r²SCAN+U predicts that CaNi$_7$O$_{12}$ (Im$\bar{3}$) has a Ca 3d PDOS at E$_F$ (states/eV/Ca atom) of 0.007, a Ni 3d PDOS at E$_F$ (states/eV/Ni atom) of 0.13 and an O 2p PDOS at E$_F$ (states/eV/O atom) of 0.17. r2SCAN predicts that Sc6PtTe2 (P-62m) has an E$_{form}$ of -1.0 eV atom⁻¹.